Compound & Symmetry & System & Theory & Remark & Result \\
\hline
OsPrPO & P4/nmm & (0 0 1) slab, outermost layer P, subsurface 2 Os and, on the other side, outermost layer Pr, subsurface 2 O & DFT-r2SCAN & - & average surface energy 1.33 J/m2; mean tensile surface stress averaged over in-plane directions -0.7 N/m \\
Sc$_{2}$Y & C2/m & (1 0 0) slab, outermost layer Y, subsurface Sc & DFT-r2SCAN & - & work function φ 2.95 eV \\
cubic perovskite CsCdF3 & Pm-3m & (100) surface, ending in CdF2 over CsF, from the bulk band edges & DFT-HSE06 & - & ionization potential 7.99 eV \\
MnP-type PdSi & Pnma & (100) surface, ending in Si over 2 Pd & DFT-r2SCAN & - & Si surface-atom displacement along the outward normal, referenced to the slab center -0.08 Å \\
NaTb(SO$_{4}$)$_{2}$·H$_{2}$O & P3$_{1}$21 & (11$\bar{2}$0) slab, outermost layer 2 O (out of 3 O), subsurface O$_{2}$H$_{2}$ and NaS$_{2}$O$_{4}$, from the bulk band edges & DFT-HSE06 & 4f levels left out & ionization potential 8.84 eV \\
NiV2S4 & C2/m & (40-1) surface, ending in half a plane of NiS2 over V & DFT-r2SCAN & - & sphere-integrated magnetic moment of the topmost nickel atoms 0.95 μB; sphere-integrated magnetic moment of the topmost vanadium atoms 1.33 μB \\
IrY$_{3}$O$_{6}$ & R$\bar{3}$ & (21$\bar{3}$4) slab, outermost layer YO$_{2}$, subsurface YIrO$_{2}$ & DFT-r2SCAN & - & Y surface-atom displacement along the outward normal, referenced to the slab center -0.34 Å \\
ordered Sr$_{0.5}$Ca$_{0.5}$O$_{2}$ & C2/m & (0 0 1) slab, outermost layer O, subsurface Ca, from the bulk band edges & DFT-r2SCAN & - & CBM depth below vacuum 1.32 eV \\
L12 Rh$_{3}$Ta & - & (1 0 0) slab, outermost layer 2 Rh, subsurface TaRh & DFT-r2SCAN & - & work function φ 4.50 eV \\
AlN & - & Li dopant on an Al site complexed with a Li dopant on an Al site & PBE0 & Li_Al–Li_Al can rearrange into a lower defect & binding energy E$_{b}$ (> 0 is attractive) for Li$_{\mathrm{Al}}$ (q = -1) + Li$_{\mathrm{Al}}$ (q = 0) -> (Li$_{\mathrm{Al}}$–Li$_{\mathrm{Al}}$) (q = -1) 0.46 eV; binding energy E$_{b}$ (> 0 is attractive) for Li$_{\mathrm{Al}}$ (q = -1) + Li$_{\mathrm{Al}}$ (q = -1) -> (Li$_{\mathrm{Al}}$–Li$_{\mathrm{Al}}$) (q = -2) -0.16 eV; binding energy E$_{b}$ (> 0 is attractive) for Li$_{\mathrm{Al}}$ (q = -2) + Li$_{\mathrm{Al}}$ (q = -1) -> (Li$_{\mathrm{Al}}$–Li$_{\mathrm{Al}}$) (q = -3) -0.55 eV \\
ZnO & - & N dopant on an O site complexed with a Zn vacancy & DFT-r2SCAN & N_O–v_Zn(+3) can rearrange into a lower defect; N_O–v_Zn can rearrange into a lower defect; the host may rearrange around N_O(+3) & binding energy E$_{b}$ (> 0 is attractive) for N$_{\mathrm{O}}$ (q = +3) + V$_{\mathrm{Zn}}$ (q = 0) -> (N$_{\mathrm{O}}$–V$_{\mathrm{Zn}}$) (q = +3) 4.15 eV \\
Al$_{16}$Rh$_{7}$Hf$_{6}$ & Fm$\bar{3}$m & neutral Rh vacancy, site 4a at 0 0 0, Rh-rich & DFT-r2SCAN & - & unrelaxed formation energy E$_{f}$ 3.02 eV; variation of the total magnetic moment 0.0 μB \\